CuTlCs₂F₆ (C2/m, monoclinic) by r²SCAN -> volume 18.6 Å³ per atom
BiGdI₅Br (P1, triclinic) by r2SCAN+rVV10 -> density 5.35 g/cm³, energy above competing phases 25 meV/atom, cohesive energy 3.06 eV/atom